Computed values

Formula	Symmetry	System	Method	Remark	Static k value	experiment
orthorhombic CsRbAu2O4	Amm2	-	r2SCAN+D3(BJ)-ATM	-	6	-
rhombohedral ScInS3	R3c	in the ScBiS3 lattice	r2SCAN	-	29	-
rhombohedral Cd2Zn2S3Se	R3m	-	PBEsol	doubtful	10	-
monoclinic Sc2S3 (discandium trisulfide)	C2/m	ε_[010] = -1.5%, uniaxial	PBEsol	doubtful	21	-
orthorhombic lanthanum gallium oxide	-	-	r2SCAN	-	27	static permittivity 25 (perovskite, 298 K)
Y2ScInN4	Pmmm	-	PBEsol	doubtful: two programs disagree under PBEsol	177	-
triclinic Bi4O7	P-1	(100)-plane biaxial strain: -3%	r2SCAN	-	33	-
tetragonal perovskite lead(II) titanate	-	-	r2SCAN	doubtful: two programs disagree under PBEsol	40	static permittivity 200 (tetragonal perovskite, 298 K)
LuSb2O4Cl	P4/mmm	+2.4% biaxial strain in the (100) plane	r2SCAN	doubtful: two programs disagree under PBEsol	52	-
rhombohedral ScBiSbInO6	R3	-	PBEsol	-	21	-
SnGe3S8	P1	-	PBEsol	-	13	-
orthorhombic Na2PbI4	Cmmm	-	r2SCAN	-	10	-